| formula | system | functional | Rh–Br distance [angstrom] |
|---|---|---|---|
| gaseous RhBr⁻ | doublet, anion of: rhodium monobromide | ωB97X-D3(BJ) | 2.433 |